Computed values

crystal	system	method	remark	ratio of free-carrier concentration in the host bands to dopant concentration
rutile GeO<sub>2</sub>:Nb (P42/mnm) with Nb_Ge on 2.08% of Ge sites, 7.5×10²⁰ cm⁻³	periodic neutral impurities, r2SCAN lattice of the undoped host, spin-orbit coupling neglected	LAK on r²SCAN geometries	not checked against measurements; one dopant per cell can't show mixed charge states	0.00